- LaB7C (P-6m2): r2SCAN (remark: doubtful: the cell and its end members may not have kept one structure) mixing energy relative to LaC<sub>8</sub> and LaB<sub>8</sub> in the P6/mmm structure -78.33 meV/atom
- Ba1 La3 S3 Te1 (#74): PBEsol ΔE<sub>f</sub> -1.93 eV per atom